{"compound": "PZT 75/25 (Pb4Zr3TiO12)", "space_group": "No. 107", "system": "Pb self-interstitial", "method": "r2SCAN, against HSE06's band edges", "donor ionisation energy (E_C − E_D) [eV]": 0.26, "deepest defect level measured from the nearest band edge [eV]": 1.37}
{"compound": "boron (B)", "space_group": "No. 58", "system": "Zn at a substitutional site", "method": "r2SCAN, against HSE06's band edges", "donor ionisation energy (E_C − E_D) [eV]": 1.17, "E_A − E_V [eV]": 1.54, "deepest defect level measured from the nearest band edge [eV]": 1.04}
{"compound": "calcium-ferrite-type CaGa2O4", "space_group": "Pnma", "system": "Na on Ca's site", "method": "r2SCAN, against HSE06's band edges", "donor ionisation energy (E_C − E_D) [eV]": 3.95, "E_A − E_V [eV]": 1.14, "deepest defect level measured from the nearest band edge [eV]": 1.14}
{"compound": "ordered Zr0.75Ti0.25O2", "space_group": "No. 121", "system": "Sc incorporated on the Zr sublattice", "method": "r2SCAN, against HSE06's band edges", "donor ionisation energy (E_C − E_D) [eV]": 4.04, "deepest defect level measured from the nearest band edge [eV]": 1.09, "E_A − E_V [eV]": 1.09, "classical capture barrier [eV]": 1.08, "acceptor PL peak energy [eV]": 2.71}
{"compound": "RbZn4(BO3)3", "space_group": "No. 13", "system": "interstitial H", "method": "r2SCAN, against HSE06's band edges", "donor ionisation energy (E_C − E_D) [eV]": 1.22, "deepest defect level measured from the nearest band edge [eV]": 1.22, "E_A − E_V [eV]": 3.55, "formation energy of H_i⁺ at the VBM relative to H2 gas [eV]": -1.77}
{"compound": "MgBe2S3", "space_group": "Cc", "system": "Te on S's site", "method": "r2SCAN, against HSE06's band edges", "donor ionisation energy (E_C − E_D) [eV]": 3.38, "deepest defect level measured from the nearest band edge [eV]": 0.73}
{"compound": "Pb2MgO5", "space_group": "No. 63", "system": "In incorporated on the Pb sublattice", "method": "r2SCAN, against HSE06's band edges", "donor ionisation energy (E_C − E_D) [eV]": 0.68, "deepest defect level measured from the nearest band edge [eV]": 0.68, "depth of the impurity acceptor level above the top of the valence band [eV]": 0.97}
{"compound": "beta-silicon carbide", "system": "Co incorporated on the Si sublattice", "method": "r2SCAN, against HSE06's band edges", "donor ionisation energy (E_C − E_D) [eV]": 0.81, "E_A − E_V [eV]": 1.84, "deepest defect level measured from the nearest band edge [eV]": 0.81}
{"compound": "Sr3MoO6", "space_group": "No. 148", "system": "interstitial S", "method": "r2SCAN, against HSE06's band edges", "donor ionisation energy (E_C − E_D) [eV]": 1.44, "deepest defect level measured from the nearest band edge [eV]": 1.73}
{"compound": "Ag3Hg2In3Te8", "space_group": "No. 81", "system": "interstitial C", "method": "r2SCAN+rVV10, against HSE06's band edges", "donor ionisation energy (E_C − E_D) [eV]": 0.46, "deepest defect level measured from the nearest band edge [eV]": 0.23}
{"compound": "strontium orthostannate (Sr2SnO4)", "space_group": "No. 64", "system": "interstitial Ni", "method": "r2SCAN, against HSE06's band edges", "donor ionisation energy (E_C − E_D) [eV]": 1.08, "deepest defect level measured from the nearest band edge [eV]": 2.17}
{"compound": "Cd2GeSiP4", "space_group": "I-4", "system": "interstitial Se", "method": "r2SCAN, against HSE06's band edges", "donor ionisation energy (E_C − E_D) [eV]": 1.49, "E_A − E_V [eV]": 1.92, "deepest defect level measured from the nearest band edge [eV]": 0.59}
{"compound": "Cu3PSe2S2", "space_group": "No. 31", "system": "Ti incorporated on the Cu sublattice", "method": "r2SCAN, against HSE06's band edges", "donor ionisation energy (E_C − E_D) [eV]": 0.89, "E_A − E_V [eV]": 0.69, "deepest defect level measured from the nearest band edge [eV]": 0.69}
{"compound": "Cu2ZnGeTeS3", "space_group": "No. 8", "system": "Os incorporated on the Cu sublattice", "method": "r2SCAN, against HSE06's band edges", "donor ionisation energy (E_C − E_D) [eV]": 0.40, "E_A − E_V [eV]": 0.73, "deepest defect level measured from the nearest band edge [eV]": 0.40, "defect emission peak energy [eV]": 0.44, "classical capture barrier [eV]": 0.19}
{"compound": "Ca5Si2N6", "space_group": "No. 12", "system": "O incorporated on the N sublattice", "method": "r2SCAN+rVV10, against HSE06's band edges", "donor ionisation energy (E_C − E_D) [eV]": 0.29, "deepest defect level measured from the nearest band edge [eV]": 0.29}
{"compound": "MgF2", "space_group": "Pa-3", "system": "As on F's site", "method": "r2SCAN, against HSE06's band edges", "donor ionisation energy (E_C − E_D) [eV]": 3.91, "E_A − E_V [eV]": 6.58, "deepest defect level measured from the nearest band edge [eV]": 4.57, "defect emission peak energy [eV]": 1.95, "classical capture barrier [eV]": 0.33}
{"compound": "HoSeBr", "space_group": "No. 59", "system": "interstitial N", "method": "r2SCAN+rVV10, against HSE06's band edges", "remark": "4f levels left out", "donor ionisation energy (E_C − E_D) [eV]": 2.68, "E_A − E_V [eV]": 1.10, "deepest defect level measured from the nearest band edge [eV]": 1.10}
{"compound": "Mg8ZnN6", "space_group": "No. 193", "system": "Ag incorporated on the Mg sublattice", "method": "r2SCAN, against HSE06's band edges", "donor ionisation energy (E_C − E_D) [eV]": 1.52, "E_A − E_V [eV]": 1.50, "deepest defect level measured from the nearest band edge [eV]": 0.68}
{"compound": "CuInSnSe4", "space_group": "No. 82", "system": "interstitial Mg", "method": "r2SCAN, against HSE06's band edges", "donor ionisation energy (E_C − E_D) [eV]": 0.19, "deepest defect level measured from the nearest band edge [eV]": 0.19}
{"compound": "quartz (silica)", "space_group": "No. 154", "system": "As incorporated on the Si sublattice", "method": "r2SCAN, against HSE06's band edges", "donor ionisation energy (E_C − E_D) [eV]": 3.57, "E_A − E_V [eV]": 4.51, "deepest defect level measured from the nearest band edge [eV]": 3.57}
{"compound": "Mg3Se2S", "space_group": "No. 9", "system": "Mn incorporated on the Mg sublattice", "method": "r2SCAN+rVV10, against HSE06's band edges", "donor ionisation energy (E_C − E_D) [eV]": 3.40, "deepest defect level measured from the nearest band edge [eV]": 0.45}
{"compound": "kyanite (Al2SiO5)", "space_group": "P-1", "system": "interstitial Fe", "method": "r2SCAN, against HSE06's band edges", "donor ionisation energy (E_C − E_D) [eV]": 1.58, "E_A − E_V [eV]": 6.20, "deepest defect level measured from the nearest band edge [eV]": 3.62}
{"compound": "ordered CdTe0.2Se0.8", "space_group": "No. 156", "system": "interstitial Mg", "method": "a hydrogen-like model (on r2SCAN+rVV10's band mass)", "remark": "a hydrogen-like estimate", "donor ionisation energy (E_C − E_D) [eV]": 0.02, "deepest defect level measured from the nearest band edge [eV]": 0.07}
{"compound": "wurtzite InAs", "space_group": "P63mc", "system": "interstitial Na", "method": "a hydrogen-like model (on r2SCAN+rVV10's band mass)", "remark": "a hydrogen-like estimate", "donor ionisation energy (E_C − E_D) [eV]": 0.00, "deepest defect level measured from the nearest band edge [eV]": 0.00}